First-principles data

MS-B86bl run on Mg2Ge(10-10) surface (space group P-62m), 18.5 Å thin film (remark: doubtful: it includes the strain energy of another functional's geometry) finished: surface energy per unit area = 0.85 J/m²
DFT-LDA run on CdCN2(11-20) surface (space group R-3m), 12.3 Å thin film finished: ionization energy = 5.29 eV